DFT results

Cs(Ba) in ThCr2Si2-type As₂BaPd₂ (1 in 5) was studied in DFT (PBEsol), where its lattice constant a equals 4.393 Å, its lattice constant c equals 11.40 Å, its mean distance from the doped site to its 18 nearest neighbours equals 3.661 Å and its change in volume per atom equals 6.233 %.